{"compound": "Bi2Te3", "space_group": "R-3m, no. 166", "system": "biaxially strained by -1.6% in the (0001) plane", "method": "DFT (LDA)", "computed lowest direct bandgap [eV]": 0.255, "lab value": "unstrained Bi2Te3 (R-3m): smallest direct gap = 0.18 eV"}
{"compound": "SnGe2N4", "space_group": "Pm", "system": "-1.5% uniaxial strain along [100]", "method": "DFT-PBE", "maximum first-shell Sn–neighbour separation r_max [Å]": 2.054, "mean strain normal to the load axis [%]": 0.394}